{"compound": "MnFe3Ni3Co", "space_group": "Pmm2", "system": "2 + 2 superlattice", "method": "SevenNet-l3i5 (machine-learned potential)", "formation energy from the elements [eV/atom]": 0.02}
{"compound": "monoclinic Co2NiCu", "space_group": "#10", "method": "SevenNet-l3i5 (machine-learned potential)", "GH [GPa]": 77.79, "Hill-averaged Young's modulus [GPa]": 206.5, "ν (Hill average)": 0.328, "polycrystalline longitudinal sound velocity [km/s]": 5.827, "vt (polycrystal) [km/s]": 2.951, "θD from elastic constants [K]": 440.7}
{"compound": "orthorhombic InAlAsP", "space_group": "#25", "method": "DFT (LDA)", "me* [m_e]": 0.07}
{"compound": "hexagonal In (indium)", "space_group": "#194", "method": "MS2", "electronic DOS in a window of about ±0.4 eV centered on the Fermi energy [states/eV per atom]": 0.468}
{"compound": "monoclinic Th2N2BrCl", "space_group": "#11", "system": "2/2 superlattice", "method": "PET-MAD-S 1.6 (machine-learned potential)", "bulk elastic modulus [GPa]": 64}
{"compound": "tetragonal NiPdAgSn", "space_group": "#123", "system": "2/2 superlattice", "method": "SevenNet-l3i5 (machine-learned potential)", "remark": "doubtful: it relaxed to a cell whose proportions differ from the given one's by over 8%", "average volume per atom [Å³ per atom]": 16.1}
{"compound": "Ti2Te2P", "system": "sheet, two layers, turned 180°, Te over P", "method": "rev-vdW-DF2", "work function [eV]": 5.15}
{"compound": "GaS (gallium(II) sulfide)", "system": "two-dimensional crystal, double layer, 180° relative rotation, S facing a hollow of the other layer", "method": "PBE+D3(BJ)", "valence band maximum below the vacuum level [eV]": 5.97}
{"compound": "Be2YNbSiGe", "space_group": "P3m1", "system": "1 + 1 superlattice", "method": "PET-OMAD-S (machine-learned potential)", "average volume per atom [Å³ per atom]": 14.9}
{"compound": "triclinic MgZnSi2S6", "space_group": "#1", "system": "1/1 superlattice", "method": "DFT-PBEsol", "θD from elastic constants [K]": 312.0}
{"compound": "hexagonal Ag3Au3In2", "space_group": "#187", "method": "DFT (r2SCAN)", "mass density [g/cc]": 12.90, "average nearest-neighbor distance [Å]": 2.933, "a-axis length [Å]": 5.983, "unit cell dimension c [Å]": 4.751, "average bond length from In to its 12 closest atoms [Å]": 2.968}
{"compound": "C (carbon)", "system": "two-dimensional crystal, bilayer, parallel stacking, C above a hollow site", "method": "DFT (LDA)", "remark": "doubtful", "work function [eV]": 4.51}